formula & space group & functional & remark & result \\
\hline
Pu7GeCl12 & R-3 & r2SCAN+U & - & shortest Pu–Cl bond length 2.85 angstrom; shortest Pu–Ge bond length 2.92 angstrom \\
Au2GaTe3 & Cc, monoclinic & r2SCAN+rVV10 & - & V/N 29.5 Å³/atom \\
MnNi4Zn7 & P-1, triclinic & DFT (r2SCAN) & - & magnetization M 0.00 μB per atom \\
MgCu2P2 & P-3m1 & DFT (r2SCAN) & - & mean Mg Bader volume 6.1 Å³; mean Cu Bader volume 12.3 Å³; mean P Bader volume 23.7 Å³ \\
ZrRuGa & P-62m & DFT (r2SCAN) & - & elastic constant C11 308 GPa; elastic constant C12 123 GPa; elastic constant C13 127 GPa; elastic constant C33 258 GPa; elastic constant C44 124 GPa \\
Ru7IrO16 & Immm, orthorhombic & hybrid DFT (HSE06) & - & hole density-of-states effective mass 0.59 m0; VB effective density of states at 300 K 1.1e+19 cm^-3 \\
La5Si3N & I4/mcm, tetragonal & DFT (r2SCAN) & metallic, and in good metals electrons carry most of the heat & bulk modulus divided by modulus of rigidity 1.87; longitudinal sound velocity 4.11 km s⁻¹; transverse wave speed cT 2.30 km s⁻¹; average sound velocity 2.56 km s⁻¹; Debye temperature 255 K; κph,min 0.55 W/(m K) \\
Ca2Mg3Ag4 & Cmce, orthorhombic & DFT (r2SCAN) & - & volume-normalised absorption cross-section of a small spherical particle in water over 400–700 nm 27 μm²/μm³; volume-normalised absorption cross-section of a small spherical particle in water over 700–1350 nm 2.2 μm²/μm³ \\
SrCu3Zn2 & Cmcm, orthorhombic & DFT (r2SCAN) & - & formation energy from the elements -0.15 eV per atom \\
Ag5Au2Ga2 & C2/m, monoclinic & DFT (r2SCAN) & - & ε2^inter(3 eV) 6.3; ε2^inter(5 eV) 4.0 \\
Na3POSe3 & Cmc21, orthorhombic & DFT (r2SCAN) & - & mean Na Bader volume 9.8 Å³; mean P Bader volume 11.3 Å³; mean O Bader volume 18.6 Å³; mean Se Bader volume 40.8 Å³ \\
Bi5O7(NO3) & P21/c & hybrid DFT (HSE06) & - & calculated bandgap 3.91 eV \\